First-principles data

r2SCAN predicts that B2 LaZn has a shear elastic modulus of 27.3 GPa, a Young's modulus (Y) of 69.2 GPa, a transverse contraction ratio of 0.27, a crystal density of 6.42 g cm⁻³, a B of 49.6 GPa and a universal anisotropic index of 0.74. r2SCAN+rVV10 predicts that C18H28N4O8 (space group P-1, No. 2) has a shear elastic modulus of 6.8 GPa, a Young's modulus (Y) of 16.9 GPa, a transverse contraction ratio of 0.25, a crystal density of 1.40 g cm⁻³, a B of 9.5 GPa and a universal anisotropic index of 12. r2SCAN predicts that Sc2Ni3IrGe4 (space group P-4m2) has a shear elastic modulus of 52.2 GPa, a Young's modulus (Y) of 141 GPa, a transverse contraction ratio of 0.35, a crystal density of 8.20 g cm⁻³, a B of 152 GPa and a universal anisotropic index of 0.42. r2SCAN gives ErGa2 (space group P6/mmm) a shear elastic modulus of 62.3 GPa, a Young's modulus (Y) of 150 GPa, a transverse contraction ratio of 0.21, a crystal density of 8.42 g cm⁻³, a B of 81.9 GPa and a universal anisotropic index of 0.18. r2SCAN predicts that ZrRh3Ge2 (space group P63/mmc, No. 194) has a shear elastic modulus of 76.1 GPa, a Young's modulus (Y) of 203 GPa, a transverse contraction ratio of 0.33, a crystal density of 9.87 g cm⁻³, a B of 201 GPa and a universal anisotropic index of 0.08. r2SCAN gives BaZr(AsO4)2 (space group C2/m, No. 12) a shear elastic modulus of 32.5 GPa, a Young's modulus (Y) of 80.6 GPa, a transverse contraction ratio of 0.24, a crystal density of 4.37 g cm⁻³, a B of 42.3 GPa and a universal anisotropic index of 1.3. r2SCAN+rVV10 predicts that C8H24F6N2Tc (space group R-3) has a shear elastic modulus of 5.1 GPa, a Young's modulus (Y) of 13.9 GPa, a transverse contraction ratio of 0.37, a crystal density of 1.71 g cm⁻³, a B of 17.5 GPa and a universal anisotropic index of 0.44. r2SCAN predicts that TiSnS2 (space group R-3m, No. 166) has a shear elastic modulus of 25.8 GPa, a Young's modulus (Y) of 68.2 GPa, a transverse contraction ratio of 0.32, a crystal density of 4.51 g cm⁻³, a B of 63.4 GPa and a universal anisotropic index of 4.3. r2SCAN gives Ca2Au4AlSi3 (space group P-4m2, No. 115) a shear elastic modulus of 38.6 GPa, a Young's modulus (Y) of 103 GPa, a transverse contraction ratio of 0.33, a crystal density of 8.54 g cm⁻³, a B of 102 GPa and a universal anisotropic index of 0.22. r2SCAN predicts that Ca6AgAu (space group I4/mmm) has a shear elastic modulus of 12.4 GPa, a Young's modulus (Y) of 32.1 GPa, a transverse contraction ratio of 0.29, a crystal density of 3.42 g cm⁻³, a B of 25.9 GPa and a universal anisotropic index of 0.64. r2SCAN gives CrRhPt2 (space group P4/mmm, No. 123) a shear elastic modulus of 124 GPa, a Young's modulus (Y) of 316 GPa, a transverse contraction ratio of 0.28, a crystal density of 15.8 g cm⁻³, a B of 237 GPa and a universal anisotropic index of 0.24. r2SCAN predicts that ErTl (space group Pm-3m) has a shear elastic modulus of 19.2 GPa, a Young's modulus (Y) of 52.4 GPa, a transverse contraction ratio of 0.36, a crystal density of 11.8 g cm⁻³, a B of 63.8 GPa and a universal anisotropic index of 3.1. r2SCAN predicts that CrPd6Au5 (space group P2/m) has a shear elastic modulus of 38.0 GPa, a Young's modulus (Y) of 106 GPa, a transverse contraction ratio of 0.39, a crystal density of 14.5 g cm⁻³, a B of 165 GPa and a universal anisotropic index of 2.6. r2SCAN gives La3IrIn3Si2 (space group P-62m, No. 189) a shear elastic modulus of 51.3 GPa, a Young's modulus (Y) of 127 GPa, a transverse contraction ratio of 0.24, a crystal density of 7.70 g cm⁻³, a B of 80.5 GPa and a universal anisotropic index of 0.26. r2SCAN predicts that CaHf(AsO4)2 (space group C2/m) has a shear elastic modulus of 41.5 GPa, a Young's modulus (Y) of 102 GPa, a transverse contraction ratio of 0.23, a crystal density of 4.90 g cm⁻³, a B of 51.8 GPa and a universal anisotropic index of 1.4. r2SCAN gives Sc4Rh2PtGa (space group R-3m, No. 166) a shear elastic modulus of 48.7 GPa, a Young's modulus (Y) of 130 GPa, a transverse contraction ratio of 0.33, a crystal density of 7.76 g cm⁻³, a B of 131 GPa and a universal anisotropic index of 0.13. r2SCAN gives Heusler Ru2TiAl a shear elastic modulus of 98.0 GPa, a Young's modulus (Y) of 257 GPa, a transverse contraction ratio of 0.31, a crystal density of 8.30 g cm⁻³, a B of 226 GPa and a universal anisotropic index of 0.00. r2SCAN gives Ag2C2O5 (space group P1, No. 1) a shear elastic modulus of 9.9 GPa, a Young's modulus (Y) of 27.8 GPa, a transverse contraction ratio of 0.40, a crystal density of 4.84 g cm⁻³, a B of 32.3 GPa and a universal anisotropic index of 5.2. r2SCAN gives Sr2AgGa (space group Amm2, No. 38) a shear elastic modulus of 11.8 GPa, a Young's modulus (Y) of 31.4 GPa, a transverse contraction ratio of 0.33, a crystal density of 4.65 g cm⁻³, a B of 29.6 GPa and a universal anisotropic index of 0.96. r2SCAN predicts that Ni2Zn3Ge (space group Fd-3m, No. 227) has a shear elastic modulus of 53.6 GPa, a Young's modulus (Y) of 143 GPa, a transverse contraction ratio of 0.33, a crystal density of 8.25 g cm⁻³, a B of 141 GPa and a universal anisotropic index of 0.15. Experiment gives it a density of 7.96 g/cm³ (Ni2SiZn3 type, X-ray density, X-ray diffraction). r2SCAN predicts that La3Rh9GeB2 (space group P-3m1, No. 164) has a shear elastic modulus of 33.1 GPa, a Young's modulus (Y) of 92.9 GPa, a transverse contraction ratio of 0.40, a crystal density of 9.56 g cm⁻³, a B of 160 GPa and a universal anisotropic index of 7.6. r2SCAN+rVV10 gives Ga2SbTe4 (space group P4/nnc, No. 126) a shear elastic modulus of 17.8 GPa, a Young's modulus (Y) of 42.2 GPa, a transverse contraction ratio of 0.19, a crystal density of 5.68 g cm⁻³, a B of 22.0 GPa and a universal anisotropic index of 0.23. r2SCAN predicts that Ca5Mg3 (space group Cmmm) has a shear elastic modulus of 11.9 GPa, a Young's modulus (Y) of 30.5 GPa, a transverse contraction ratio of 0.28, a crystal density of 1.66 g cm⁻³, a B of 22.9 GPa and a universal anisotropic index of 3.9. r2SCAN predicts that CmO2 (space group Fm-3m, No. 225) has a shear elastic modulus of 51.2 GPa, a Young's modulus (Y) of 139 GPa, a transverse contraction ratio of 0.36, a crystal density of 11.6 g cm⁻³, a B of 166 GPa and a universal anisotropic index of 1.5.